Computed values

r2SCAN ΔSCF on r2SCAN+rVV10 geometries predicts that a surface Mo atom (bonded to 10 Mo, and to F and W of the adsorbate; level with the adsorbate-free surface's top heavy atom; one of 2 alike) beside the adsorbed product of the step WF6 → WF5* + F* on clean (110) surface of molybdenum (coverage 0.89 per nm²) (remark: its lab check passed, but had no case like this; the product may have lower forms) has a core-level Mo 3d5/2 binding energy (from the Fermi level, calibrated to one measured line) of 227.84 eV, a core-level Mo 3d5/2 binding-energy shift (relative to the substrate's own line) of -0.05 eV, an initial-state part of the Mo 3d5/2 shift (relative to the substrate's own line) of 0.01 eV and a final-state (screening) part of the Mo 3d5/2 shift (relative to the substrate's own line) of -0.06 eV.